Simulation summary

When the reaction Ru(C6H6)(chd) → Ru(C6H6)* + chd (with further changes of bonds; Ru(C6H6)(chd) = (benzene)(1,3-cyclohexadiene)ruthenium) on model SiOCH: methylated a-SiO2, 2.8 Si-CH3 nm⁻², 1.4 OH nm⁻² (1.45 nm² cell) is calculated with optB88-vdW//r2SCAN+rVV10 (remark: r2SCAN+rVV10 missed its lab check on barriers; a lower path may exist; one patch of a glass that a learned potential made; other bonds change too; the slab may have a lower form), the ETS − EIS, with the adsorbed state as initial state (IS) is 1.93 eV and the TS energy relative to separated reactants is 0.96 eV. We ran HSE06-D3(BJ)//r2SCAN+rVV10 on the reaction CH3* + H* → CH4(g) (recombinative desorption) at the two atoms of the upper terrace's last dimer (Ge-CH3 and Ge-H) on otherwise uncovered (2×1) Si(001) with SB steps in the rebonded configuration (4.73 nm² cell) (remark: r2SCAN+rVV10 missed its lab check on barriers; a higher saddle may lie on the way; other bonds change too; the steps were kept buckled, though a level form with spins is lower in some methods; the surface rearranged as it relaxed) and found that its activation energy is 2.24 eV. When the reaction Mo(NtBu)2(NMe2)2 → MoC12H30N4* (in which the surface's N-Si bond parts; Mo(NtBu)2(NMe2)2 = bis(tert-butylimido)bis(dimethylamido)molybdenum) on amorphous Si3N4 with 4.3 NH2 and 4.3 NH per nm² (2.33 nm² cell) is calculated with rev-vdW-DF2//r2SCAN+rVV10 (remark: r2SCAN+rVV10 missed its lab check on barriers; its edge-sharing tetrahedra may be unusually reactive; one patch of a glass that a learned potential made; the slab has a lower form), the ETS − EIS, with the adsorbed state as initial state (IS) is 1.35 eV and the TS energy relative to separated reactants is 0.42 eV. When the etch step *WOF2 + *F → WOF3(g) (the W is an adatom, and takes F from the terrace) on W(110) with 3.5 F per nm² on its terrace (1.13 nm² cell) is calculated with r2SCAN+rVV10 (remark: not checked against measurements; a higher saddle may lie on the way), the activation energy is 0.87 eV and the ETS − E_products(ads) is 0.86 eV. When the reaction pyrrole → C4H4N* + H* (by C-H scission) on bare molybdenum(110) (1.12 nm² cell) is calculated with optB88-vdW//r2SCAN+rVV10 (remark: r2SCAN+rVV10 missed its lab check on barriers), the ETS − EIS, with the adsorbed state as initial state (IS) is 0.89 eV and the TS energy relative to separated reactants is -1.23 eV. We ran rev-vdW-DF2//r2SCAN+rVV10 on the reaction H* + H* → H2(g) (recombinative desorption) with one atom from each of two neighbouring top atoms that aren't dimerised (GeH-H and GeH-H) on Si(001)-2x1:H (2.36 nm² cell) (remark: r2SCAN+rVV10 missed its lab check on barriers; a lower path may exist) and found that its activation energy is 2.00 eV and its barrier for the back reaction of the adsorbed products is 2.17 eV. When the etch step *Hf + *OH + HF(g) + H2O(g) → *Hf-F + H2O(g) + H2O(g) (HF turning OH into H2O, with H2O as the proton's relay) on amorphous HfO2 with 6.7 OH per nm² (1.19 nm² cell) is calculated with HSE06-D3(BJ)//r2SCAN+rVV10 (remark: not checked against measurements; one patch of a glass that a learned potential made; the barrier may be largely the molecule's release from another site), the forward activation barrier starting from the adsorbed reactant is 0.44 eV, the TS energy relative to separated reactants is -1.14 eV and the ETS − E_products(ads) is 0.49 eV. We ran HSE06-D3(BJ)//r2SCAN+rVV10 on the reaction Hacac → acac* + H* (by O-H scission; Hacac = acetylacetone (enol)) on amorphous MoO3 surface bearing 4.1 OH groups per square nanometer, a model of the native oxide on Mo metal (1.46 nm² cell) (remark: r2SCAN+rVV10 missed its lab check on barriers; a structure isn't fully relaxed; one patch of a glass that a learned potential made) and found that its ETS − EIS, with the adsorbed state as initial state (IS) is 0.17 eV. We ran optB88-vdW//r2SCAN+rVV10 on the reaction O-H* + HfCp(OMe)3 → O-Hf(C5H5)(OMe)2* + MeOH (HfCp(OMe)3 = (cyclopentadienyl)trimethoxohafnium) on amorphous Al2O3 with 7.2×10¹⁴ OH/cm² (1.11 nm² cell) (remark: r2SCAN+rVV10 missed its lab check on barriers; a lower path may exist; one patch of a glass that a learned potential made; the slab has a lower form) and found that its ETS − EIS, with the adsorbed state as initial state (IS) is 0.19 eV and its TS energy relative to separated reactants is -1.78 eV. We ran rev-vdW-DF2//r2SCAN+rVV10 on the reaction Mo(cht)(CO)3 → C10H7MoO3* + H* (by C-H scission; Mo(cht)(CO)3 = tricarbonyl(cycloheptatriene)molybdenum) on bare copper(111) (0.88 nm² cell) (remark: r2SCAN+rVV10 missed its lab check on barriers; crowded by its periodic images; the adsorbed molecule has a nearly broken bond) and found that its ETS − EIS, with the adsorbed state as initial state (IS) is 0.76 eV. When the reaction [C6H13S]* + MoCl5 → Cl* + [C6H13S]MoCl4 at a full inhibitor layer of hexanethiol (bound by HexSH → C6H13S* + ½ H2; 5.6 per nm²) on pristine (100) surface of TiN (1.78 nm² cell) is calculated with r2SCAN+rVV10 (remark: not checked against measurements; a higher saddle may lie on the way; from a constrained structure, not a true saddle; the adsorbed precursor is ionized, so this holds only at about one per cell), the ETS − EIS, with the adsorbed state as initial state (IS) is 2.08 eV. We ran r2SCAN+rVV10 on the etch step *InF + F2(g) → *InF-F + F (on 1 P) (F2 splitting its F-F bond; once the site has reacted with 1 F2) on unpassivated InP(110) surface (1.47 nm² cell) (remark: not checked against measurements; a barrierless path may exist; a higher saddle may lie on the way; a lower path may exist; the saddle covers only a later part of the step) and found that its ΔE‡ relative to the initial state is 0.11 eV and its TS energy relative to separated reactants is -5.90 eV. When the reaction Si2H6(g) → Si2H5* + H* (dissociative adsorption) at two bonded surface atoms (bare Ge and bare Ge) on otherwise hydrogen-terminated Ge(110) surface (1.36 nm² cell) is calculated with HSE06-D3(BJ)//r2SCAN+rVV10 (remark: r2SCAN+rVV10 missed its lab check on barriers), the surface reaction barrier from the adsorbed reactant, E_act is 0.73 eV, the transition state energy with respect to the isolated reactants is 0.12 eV, the ΔE‡_rev is 1.99 eV and the energetic span of the reaction path (largest rise from any state to a later one) is 0.73 eV.